Computed values

We ran r2SCAN on Ba7Ir2O13 (space group P1) and found that its atomic volume is 18 A^3/atom.

We ran r²SCAN+U on monoclinic PtTa16Mo7O48 (space group Cm) and found that its atomic volume is 12 A^3/atom.